First-principles data

| compound | symmetry | case | method | remark | smallest-magnitude principal value of the ²⁹Si hyperfine tensor [MHz] | intermediate-magnitude principal value of the ²⁹Si hyperfine tensor [MHz] | silicon-29 hyperfine interaction along the principal axis of strongest coupling [MHz] |
|---|---|---|---|---|---|---|---|
| 4H-SiC | - | V$_{C}$–Ti$_{Si}$ center, 4H polytype, charge +1, spin 1/2, on the hexagonal site of C and the quasi-cubic site of Si, about Cs symmetry, nucleus: Si with 3 C at 1.86 to 1.87 Å, 2.82 Å from the atom with the most spin | HSE06 | the isotropic part lacks core polarization | -52.9 | -54.1 | -118 |
| c-Si | - | Tl$_{Si}$, charge 0, spin 1/2, about C3v symmetry, nucleus: Si with 4 Si at 2.35 to 2.36 Å, 6.14 Å from the atom with the most spin, mean of 3 alike | HSE06 | probably depends on the cell's size; the isotropic part lacks core polarization | -0.09 | -0.36 | -11.3 |
| β-Si3N4 | P63/m | C on Si's site next to a vacancy of N, charge -2, spin 1/2, on the N site with 3 Si at a mean 1.74 Å, about C1 symmetry, nucleus: Si with 4 N at 1.72 to 1.73 Å, 2.59 Å from the atom with the most spin | HSE06 | the isotropic part lacks core polarization | -55.0 | -55.2 | -66.0 |
| alpha-quartz SiO$_{2}$ | P3$_{2}$21 | Au$_{i}$, charge +2, spin 1/2, about C2 symmetry, nucleus: Si with 4 O at 1.59 to 1.66 Å, 3.33 Å from the atom with the most spin, mean of 2 alike | HSE06 | the isotropic part lacks core polarization | 2.43 | 3.19 | 3.44 |